Q: What does PBEsol give for a CsY<sub>3</sub>Te<sub>4</sub>(01-18) slab (R-3m)?
A: The work function is 2.90 eV.

Q: What does r2SCAN+rVV10 give for a Ca<sub>3</sub>Sc<sub>8</sub>In<sub>3</sub>S<sub>16</sub>(20-1) slab (C2/m)?
A: The work function is 3.66 eV.

Q: What does r2SCAN give for a LuRh<sub>2</sub>B<sub>2</sub>(001) slab (I4/mmm)?
A: The work function is 1.84 eV.

Q: What does r2SCAN give for a W<sub>2</sub>MoGa(001) slab (P4/nmm)?
A: The work function is 3.79 eV.

Task: estimate the r2SCAN result for a Sc<sub>3</sub>C<sub>2</sub>(10-1) slab (C2/m).
Answer: work function 2.91 eV

Task: estimate the r2SCAN result for an IrCuGa<sub>2</sub>(221) slab (Cmme).
Answer: work function 4.49 eV

Task: estimate the r2SCAN result for a NaYPd<sub>6</sub>B(110) slab (F-43m).
Answer: work function 3.93 eV

Q: What does r2SCAN give for a LiCu<sub>3</sub>(213) slab (I4/mmm)?
A: The work function is 3.68 eV.

Task: estimate the PBEsol result for a Ta<sub>2</sub>BC(010) slab (Cmcm).
Answer: work function 4.52 eV

Q: What does r2SCAN give for a Ni<sub>4</sub>GeAs(100) slab (P2<sub>1</sub>/m) (spin-restricted)?
A: The work function is 4.72 eV.

Q: What does r2SCAN give for the (11-22) surface of η-MgZn2 (P63/mmc)?
A: The work function is 4.10 eV.

Q: What does r2SCAN+rVV10 give for the (24-1) surface of Nb4C3 (C2/c)?
A: The work function is 3.80 eV.

Task: estimate the r2SCAN result for a cubic Laves phase ZrW<sub>2</sub>(210) slab.
Answer: work function 3.75 eV

Task: estimate the r2SCAN result for a Zr<sub>6</sub>CuAu<sub>2</sub>(109) slab (I4/mmm).
Answer: work function 3.88 eV

Task: estimate the r2SCAN result for a (110)-oriented surface of Ho-Pd-Sn compound HoPd2Sn (Fm-3m, cubic).
Answer: work function 3.57 eV

Q: What does r2SCAN give for a TaPt<sub>5</sub>Be(113) slab (P4/mmm)?
A: The work function is 5.20 eV.

Q: What does r2SCAN give for an YAu<sub>3</sub>(130) slab (Cmcm)?
A: The work function is 4.16 eV.

Task: estimate the r2SCAN result for the (11-22) surface of Sc4Cu7Be (P-3m1).
Answer: work function 3.73 eV

Q: What does r2SCAN+rVV10 give for a Gd<sub>3</sub>Ir(010) slab (Pnma)?
A: The work function is 2.79 eV.

Task: estimate the r2SCAN result for the (010) surface of Ti2CoBeAl2 (Cmcm).
Answer: work function 3.79 eV

Task: estimate the r2SCAN result for an Y<sub>2</sub>BiSb(10-14) slab (R-3m).
Answer: work function 4.01 eV

Q: What does r2SCAN give for the (112) surface of HfGaAl2 (I4/mmm)?
A: The work function is 3.99 eV.

Task: estimate the r2SCAN result for the (010) surface of Ti3BO (Pmn21).
Answer: work function 3.77 eV

Task: estimate the r2SCAN+rVV10 result for a RbWO<sub>3</sub>(210) slab (Pm-3m).
Answer: work function 2.54 eV